r2SCAN gives YGa4(1 0 0) surface (Imma) (thickness t = 6.6 Å) (remark: doubtful) a DOS near EF (about ±0.2 eV) of 0.312 states/eV per atom.
r2SCAN gives MnFe6Ge6(10-11) surface (P6/mmm) (thickness t = 7.5 Å) a DOS near EF (about ±0.2 eV) of 0.445 states/eV per atom, a spin polarization around the Fermi energy of -34.85 % and a largest atomic spin magnetic moment of 3.950 μB.
r2SCAN predicts that ordered Zr0.5Ti0.5As(11-20) surface (P-3m1) (thickness t = 5.5 Å) has a DOS near EF (about ±0.2 eV) of 0.524 states/eV per atom.
HISS predicts that a (100) film of Rh3Sn4 (about 12 Å thick, with Co for the outermost Rh) has a DOS near EF (about ±0.2 eV) of 0.358 states/eV per atom, a spin polarization around the Fermi energy of -6.30 % and a largest atomic spin magnetic moment of 1.991 μB.
PBEsol gives a (10-10) thin film of Mg2Ir3Sb (thickness t ≈ 8 Å (ordered-cell indices), In substitution at the outermost Mg sites) a DOS near EF (about ±0.2 eV) of 0.380 states/eV per atom.
PBEsol gives Sc2SbS(1 0 0) surface (Pnma) (thickness t = 9.9 Å) a DOS near EF (about ±0.2 eV) of 0.540 states/eV per atom.
PBEsol gives a (110) thin film of Hf2NbGa (slab thickness of about 7 Å) a DOS near EF (about ±0.2 eV) of 1.051 states/eV per atom.
HSE03 predicts that ScCo2(10-10) surface (P6_3/mmc) (thickness t = 8.2 Å) has a DOS near EF (about ±0.2 eV) of 0.380 states/eV per atom, a spin polarization around the Fermi energy of -0.66 % and a largest atomic spin magnetic moment of 2.123 μB.
HSE06 gives SrPdP (I4_1md) a DOS near EF (about ±0.2 eV) of 0.354 states/eV per atom.
HSE06 gives a (100) film of ScHf2Zn9 (about 8 Å thick (on the ordered crystal's own axes), with Hg for the outermost Zn) a DOS near EF (about ±0.2 eV) of 0.556 states/eV per atom.
PBEsol gives the (100) surface of MoAl (P4/nmm) (9.6 Å film) a DOS near EF (about ±0.2 eV) of 0.782 states/eV per atom.
PBEsol gives KScRu2O6(1 0 0) surface (Imm2) (thickness t = 8.4 Å) a DOS near EF (about ±0.2 eV) of 0.711 states/eV per atom, a spin polarization around the Fermi energy of -9.20 % and a largest atomic spin magnetic moment of 0.319 μB.
HSE06 gives Y2Pt2Bi(1 0 0) surface (P4/mbm) (thickness t = 7.9 Å) (remark: doubtful) a DOS near EF (about ±0.2 eV) of 0.314 states/eV per atom.
PBEsol predicts that Pt4CuSn (C2/m) has a DOS near EF (about ±0.2 eV) of 0.535 states/eV per atom.
PBEsol gives AgSn2Sb(11-20) surface (R-3m) (thickness t = 4.2 Å) a DOS near EF (about ±0.2 eV) of 0.440 states/eV per atom.
PBEsol gives TiTa2C2(1 1 0) surface (C2/c) (thickness t = 4.4 Å) a DOS near EF (about ±0.2 eV) of 0.440 states/eV per atom.
BLYP predicts that the (010) surface of TiMo (Pmmn) (8.9 Å film) has a DOS near EF (about ±0.2 eV) of 1.186 states/eV per atom.
r2SCAN+rVV10 predicts that LaPd2GaGe(1 0 0) surface (P4/nmm) (thickness t = 4.3 Å) has a DOS near EF (about ±0.2 eV) of 0.633 states/eV per atom.
rMS-RPBEl predicts that MgTiIrPt(1 0 0) surface (I-4m2) (thickness t = 6.2 Å) has a DOS near EF (about ±0.2 eV) of 0.696 states/eV per atom.
r2SCAN gives PtAu4Ag4 (I4/mmm) a DOS near EF (about ±0.2 eV) of 0.255 states/eV per atom.
OFR2 gives BaMg2Ge2 (I4/mmm) a DOS near EF (about ±0.2 eV) of 0.278 states/eV per atom.
OFR2 gives NiAuSnSb(11-20) surface (P3m1) (thickness t = 6.2 Å) a DOS near EF (about ±0.2 eV) of 0.686 states/eV per atom.
r2SCAN predicts that NbRuCu(1 1 0) surface (I4mm) (thickness t = 9.1 Å) has a DOS near EF (about ±0.2 eV) of 0.693 states/eV per atom.
HSE06 gives a (110) film of YScAuAg (about 10 Å thick, with Cu for the outermost Ag) a DOS near EF (about ±0.2 eV) of 0.715 states/eV per atom.